Computed values

NbPdS2 (R-3m) / r2SCAN meta-GGA / atomic volume 18.0 Å3/atom
Sc3Ga2Al2N7 (R-3m) / HSE06 hybrid DFT / density 5.131 g/cc / average nearest-neighbour interatomic distance 2.132 Å / unit-cell edge length a 3.034 Å / lattice parameter c 51.93 Å / average Ga-site bond length (6 nearest neighbors) 2.132 Å
ZrTiSe3S3 (Pm) / optB88-vdW / m_e* 0.50 m₀
MgZnO2 (R3m), at 6 GPa / r2SCAN meta-GGA / unit-cell edge length a 3.188 Å / lattice parameter c 15.50 Å / density 4.444 g/cc / average nearest-neighbour interatomic distance 1.941 Å / min. O–1NN distance 1.936 Å / longest O bond length in the first coordination shell 1.960 Å
YGeBi (Cmcm) / HSE06 hybrid DFT / E_form -0.68 eV/atom
MgNiCuZn (F-43m) / HSE06 hybrid DFT / E_form -0.15 eV/atom
AlB2-type ScB2 / HSE06 hybrid DFT (remark: doubtful: it includes the strain energy of another functional's geometry) / E_form -0.91 eV/atom; vs observed: formation enthalpy = -307 kJ/mol (AlB2 type, solution calorimetry)
Sc2TiSnO7 (Cm) / r2SCAN meta-GGA / calculated E_gap 4.69 eV
Ge2Pb5C (Pmm2) / PET-OMat-S (machine-learned potential) / atomic volume 28.5 Å3/atom
ordered Mg1.5Zn0.5Ag (Cmmm) / DFT (PBEsol) / calculated E_gap 0.00 eV
ordered ZnS0.8Se0.2 (I-4) / DFT-LDA / atomic volume 19.3 Å3/atom
LiTiPtAl (F-43m) / DFT (PBEsol) / incompressibility 147 GPa